Calculated properties

[r2SCAN] Nb6AlSn in Pm-3, #200: formation energy per atom = -0.22 eV per atom
[r²SCAN+U] Zn2FeO3 in Imm2, #44: formation energy per atom = -1.58 eV per atom
[r²SCAN+rVV10] RbInSn2Se6 in Cmcm, #63: formation energy per atom = -0.70 eV per atom
[r²SCAN+D4] (C2H3N)2(Br2) in C2/m, #12: formation energy per atom = 0.00 eV per atom
[r²SCAN+D4] NH5P2 in C2/c, #15: formation energy per atom = -0.07 eV per atom
[r2SCAN] pyrite-type PdSe2: formation energy per atom = -0.28 eV per atom
[PBE] Ba2LaAl3 in P6_3/mmc, #194: formation energy per atom = -0.14 eV per atom
[r2SCAN] FeCr3S6 in R-3, #148: formation energy per atom = -0.90 eV per atom
[r2SCAN] Mn2VO4 in P-1, #2: formation energy per atom = -2.28 eV per atom
[r²SCAN+rVV10] BiOCl in R-3m, #166: formation energy per atom = -1.34 eV per atom; vs experiment: BiOCl (tetragonal, P4/nmm): formation enthalpy = -369 kJ/mol
[r2SCAN] PbPt2O6 in Pmn2_1, #31, spin-restricted: formation energy per atom = -0.69 eV per atom
[r2SCAN] KBaY(BO3)2 in R3m, #160: formation energy per atom = -3.05 eV per atom
[r²SCAN+rVV10] Co2F6·3H2O in Cm: formation energy per atom = -1.61 eV per atom
[r²SCAN+U] MnPO3 in P-31m: formation energy per atom = -2.27 eV per atom
[r²SCAN+U] Mg2NiO3 in P3_112, #151: formation energy per atom = -2.45 eV per atom
[r²SCAN+rVV10] GdO(OH) in P2_1, #4: formation energy per atom = -2.83 eV per atom
[r²SCAN+rVV10] Zn2Fe(CN)6 in P-31m, #162: formation energy per atom = 0.13 eV per atom; vs experiment: Zn2Fe(CN)6 (phase not stated): formation enthalpy = 49.4 kcal/mol, or 0.143 eV/atom (298 K)
[r2SCAN] CsZn4P3 in P4/mmm, #123: formation energy per atom = -0.42 eV per atom
[r2SCAN] AlB2-type MnB2: formation energy per atom = -0.34 eV per atom; vs experiment: formation enthalpy = -94.1 kJ/mol, or -0.325 eV/atom (hexagonal, 298.15 K)
[HSE06] Cd2SeS2I2 in Amm2, #38: formation energy per atom = -0.47 eV per atom
[r2SCAN] FrLiMgI4 in I222, #23: formation energy per atom = -1.43 eV per atom
[r2SCAN] Co3FeO4(OH)4 in Cm, #8: formation energy per atom = -1.26 eV per atom
[r2SCAN] BeO in P4_2/mnm, #136: formation energy per atom = -2.96 eV per atom; vs experiment: BeO (P63mc): formation enthalpy = -609.4 kJ/mol (298 K)
[r2SCAN] CdSc2HfO6 in R3, #146: formation energy per atom = -3.29 eV per atom
[r2SCAN] LiHf2N in P6_3/mmc, #194: formation energy per atom = -0.78 eV per atom
[r2SCAN] Ca2BC2N2(CN) in R3m, #160: formation energy per atom = -0.29 eV per atom
[r2SCAN] Ba2CuAuO2 in R-3m, #166: formation energy per atom = -1.71 eV per atom
[r2SCAN] CoCu4 in R-3m, #166: formation energy per atom = 0.06 eV per atom
[HSE06] FeVO4 in Cc: formation energy per atom = -2.04 eV per atom; vs experiment: FeVO4 (P-1): formation enthalpy = -277.72 kcal/mol (298 K)
[PBEsol] LiAgNi2F6 in Immm, #71: formation energy per atom = -1.72 eV per atom
[PBE] YbMg in Pm-3m, no spin: formation energy per atom = -0.08 eV per atom
[r²SCAN+rVV10] (PH3S)(PH3Se) in P-1, #2: formation energy per atom = -0.05 eV per atom